DFT results

Compound & Case & Method & Remark & Result \\
\hline
hydrogenated amorphous silicon carbonitride (SiCN:H) with 21% H (modelled as Si46N32C26H28) & one CH4 molecule, at one cell's lowest site, centred 2.19 Å from the nearest atom of the undisturbed glass, closest contact H to H 2.01 Å, at rest & r²SCAN+rVV10 & the glass is a bond-switching model; for the intact gas, which may also react with the glass & 7th highest harmonic frequency from the guest-only partial Hessian 1320 cm-1; 8th highest harmonic frequency from the guest-only partial Hessian 1320 cm-1; 9th highest harmonic frequency from the guest-only partial Hessian 1310 cm-1; 10th highest harmonic frequency from the guest-only partial Hessian 310 cm-1; 11th highest harmonic frequency from the guest-only partial Hessian 240 cm-1; 12th highest harmonic frequency from the guest-only partial Hessian 190 cm-1 \\
hydrogenated amorphous silicon carbide (SiC:H) with 42% H (modelled as Si40C44H60) & one HF molecule, at one cell's bottleneck, in a ring of 9 Si and 9 C atoms, centred 1.58 Å from the nearest atom of the undisturbed glass, closest contact H to H 1.51 Å, at the transition state & r²SCAN+rVV10 & the glass is a bond-switching model & rigid-host harmonic ω_max of the guest 3430 cm-1; 2nd highest harmonic eigenfrequency of the guest with the glass immobilised 620 cm-1; 3rd highest harmonic frequency of the guest (host atoms fixed) 590 cm-1; 4th highest harmonic frequency from the guest-only partial Hessian 320 cm-1; 5th highest harmonic frequency from the guest-only partial Hessian 220 cm-1 \\
amorphous SiO2 & one Cl2 molecule, at one cell's lowest site, centred 3 Å from the nearest atom of the undisturbed glass, closest contact Cl to O 2.80 Å, at rest & r²SCAN+rVV10 & a learned potential made the glass & rigid-host harmonic ω_max of the guest 550 cm-1; 2nd highest harmonic eigenfrequency of the guest with the glass immobilised 140 cm-1; 3rd highest harmonic frequency of the guest (host atoms fixed) 120 cm-1; 4th highest harmonic frequency from the guest-only partial Hessian 80 cm-1; 5th highest harmonic frequency from the guest-only partial Hessian 70 cm-1; 6th highest harmonic frequency from the guest-only partial Hessian 60 cm-1 \\
methyl-terminated OSG (SiCOH) with Me/Si ≈ 0.67 (Si27C18O45H54 cell) & one CO molecule, guest at the saddle point, in the migration bottleneck of one glass model, centred 1.38 Å from the nearest atom before gas insertion, tightest contact O to H 2.39 Å & r²SCAN+rVV10 & the glass is a bond-switching model; one of the path's saddles is unconfirmed, so the barrier may be too low & rigid-host harmonic ω_max of the guest 2180 cm-1; 2nd highest harmonic eigenfrequency of the guest with the glass immobilised 160 cm-1; 3rd highest harmonic frequency of the guest (host atoms fixed) 140 cm-1; 4th highest harmonic frequency from the guest-only partial Hessian 140 cm-1; 5th highest harmonic frequency from the guest-only partial Hessian 90 cm-1 \\
hydrogenated a-C containing 36 atom % H (C96H54 supercell) & one Xe atom, static geometry at the minimum-energy site of one simulation cell, centre 2.79 Å from the closest atom of the guest-free glass, closest contact Xe···H = 2.85 Å & r²SCAN+rVV10 & the glass is a bond-switching model & rigid-host harmonic ω_max of the guest 60 cm-1; 2nd highest harmonic eigenfrequency of the guest with the glass immobilised 50 cm-1; 3rd highest harmonic frequency of the guest (host atoms fixed) 40 cm-1 \\
methyl-terminated OSG (SiCOH) with Me/Si = 1.0 (Si22C22O33H66 cell) & one HF molecule, static geometry at the minimum-energy site of one simulation cell, centre 2 Å from the closest atom of the guest-free glass, closest contact H···O = 1.60 Å & r²SCAN+rVV10 & the glass is a bond-switching model & rigid-host harmonic ω_max of the guest 3300 cm-1; 2nd highest harmonic eigenfrequency of the guest with the glass immobilised 870 cm-1; 3rd highest harmonic frequency of the guest (host atoms fixed) 750 cm-1; 4th highest harmonic frequency from the guest-only partial Hessian 220 cm-1; 5th highest harmonic frequency from the guest-only partial Hessian 120 cm-1; 6th highest harmonic frequency from the guest-only partial Hessian 80 cm-1 \\
BPSG dielectric containing three boron and two phosphorus atoms per 14 silicon atoms (represented by Si28B6P4O75) & one H2O molecule, static geometry at the minimum-energy site of one simulation cell, centre 1.99 Å from the closest atom of the guest-free glass, closest contact H···O = 1.54 Å & r²SCAN+rVV10 & the glass is a bond-switching model & 7th highest harmonic frequency from the guest-only partial Hessian 490 cm-1; 8th highest harmonic frequency from the guest-only partial Hessian 310 cm-1; 9th highest harmonic frequency from the guest-only partial Hessian 300 cm-1 \\
HfO2 (amorphous) & one N2 molecule, static geometry at the minimum-energy site of one simulation cell, centre 1.96 Å from the closest atom of the guest-free glass, closest contact N···O = 2.23 Å & r²SCAN+rVV10 & a learned potential made the glass; for the intact gas, which may also react with the glass & rigid-host harmonic ω_max of the guest 2470 cm-1; 2nd highest harmonic eigenfrequency of the guest with the glass immobilised 440 cm-1; 3rd highest harmonic frequency of the guest (host atoms fixed) 380 cm-1; 4th highest harmonic frequency from the guest-only partial Hessian 340 cm-1; 5th highest harmonic frequency from the guest-only partial Hessian 270 cm-1; 6th highest harmonic frequency from the guest-only partial Hessian 220 cm-1 \\
SiO2 (amorphous, Si:OH = 6:1, model formula Si36O75H6) & one H2 molecule, static geometry at the minimum-energy site of one simulation cell, centre 3.14 Å from the closest atom of the guest-free glass, closest contact H···O = 2.93 Å & r²SCAN+rVV10 & the glass is a bond-switching model & rigid-host harmonic ω_max of the guest 4350 cm-1; 2nd highest harmonic eigenfrequency of the guest with the glass immobilised 220 cm-1; 3rd highest harmonic frequency of the guest (host atoms fixed) 180 cm-1; 4th highest harmonic frequency from the guest-only partial Hessian 160 cm-1 \\
a-SiOC (9 at.% C, H-free, Si42C10O64 supercell) & one He atom, static geometry at the minimum-energy site of one simulation cell, centre 2.94 Å from the closest atom of the guest-free glass, closest contact He···O = 2.94 Å & r²SCAN+rVV10 & the glass is a bond-switching model & rigid-host harmonic ω_max of the guest 130 cm-1; 2nd highest harmonic eigenfrequency of the guest with the glass immobilised 100 cm-1; 3rd highest harmonic frequency of the guest (host atoms fixed) 60 cm-1 \\
Si4O5N2 (amorphous) & one H2 molecule, static geometry at the minimum-energy site of one simulation cell, centre 2.85 Å from the closest atom of the guest-free glass, closest contact H···O = 2.72 Å & r²SCAN+rVV10 & a learned potential made the glass & rigid-host harmonic ω_max of the guest 4360 cm-1; 2nd highest harmonic eigenfrequency of the guest with the glass immobilised 350 cm-1; 3rd highest harmonic frequency of the guest (host atoms fixed) 280 cm-1; 4th highest harmonic frequency from the guest-only partial Hessian 180 cm-1 \\
Si3N4 (amorphous) & one H2 molecule, guest at the saddle point, in the migration bottleneck of one glass model, centred 1.38 Å from the nearest atom before gas insertion, tightest contact H to N 1.92 Å & r²SCAN+rVV10 & a learned potential made the glass; for the intact gas, which may also react with the glass; the gas reacts beyond the saddle & rigid-host harmonic ω_max of the guest 4250 cm-1; 2nd highest harmonic eigenfrequency of the guest with the glass immobilised 1310 cm-1; 3rd highest harmonic frequency of the guest (host atoms fixed) 980 cm-1; 4th highest harmonic frequency from the guest-only partial Hessian 820 cm-1; 5th highest harmonic frequency from the guest-only partial Hessian 470 cm-1 \\
fluorosilicate glass (SiOF) with 7% F (modelled as Si36F8O68) & one Ar atom, at one cell's lowest site, centred 3.35 Å from the nearest atom of the undisturbed glass, closest contact Ar to O 3.36 Å, at rest & r²SCAN+rVV10 & the glass is a bond-switching model & rigid-host harmonic ω_max of the guest 50 cm-1; 2nd highest harmonic eigenfrequency of the guest with the glass immobilised 40 cm-1; 3rd highest harmonic frequency of the guest (host atoms fixed) 20 cm-1 \\
amorphous SiOCN with 11 at.% H (Si40O40N18C10H14 model) & one CO2 molecule, at one cell's bottleneck, in a ring of 8 Si, 2 C, 1 N and 5 O atoms, centred 1.86 Å from the nearest atom of the undisturbed glass, closest contact C to H 2.35 Å, at the transition state & r²SCAN+rVV10 & the glass is a bond-switching model; for the intact gas, which may also react with the glass & rigid-host harmonic ω_max of the guest 2390 cm-1; 2nd highest harmonic eigenfrequency of the guest with the glass immobilised 1340 cm-1; 3rd highest harmonic frequency of the guest (host atoms fixed) 620 cm-1; 4th highest harmonic frequency from the guest-only partial Hessian 560 cm-1; 5th highest harmonic frequency from the guest-only partial Hessian 280 cm-1; 6th highest harmonic frequency from the guest-only partial Hessian 270 cm-1 \\
P-doped silica glass (PSG, atomic P/Si = 1/8, Si32P4O74 supercell) & one Kr atom, TS geometry, bottleneck site of one supercell, within a ring formed by 7 Si, 2 P and 9 O atoms, centred 1.93 Å from the closest atom of the undistorted network, shortest contact Kr···O = 2.66 Å & r²SCAN+rVV10 & the glass is a bond-switching model & rigid-host harmonic ω_max of the guest 190 cm-1; 2nd highest harmonic eigenfrequency of the guest with the glass immobilised 120 cm-1 \\
hydrogenated amorphous silicon nitride (SiN:H) with 20% H (modelled as Si44N62H26) & one Xe atom, at one cell's lowest site, centred 3.12 Å from the nearest atom of the undisturbed glass, closest contact Xe to H 3.12 Å, at rest & r²SCAN+rVV10 & the glass is a bond-switching model & rigid-host harmonic ω_max of the guest 50 cm-1; 2nd highest harmonic eigenfrequency of the guest with the glass immobilised 30 cm-1; 3rd highest harmonic frequency of the guest (host atoms fixed) 20 cm-1 \\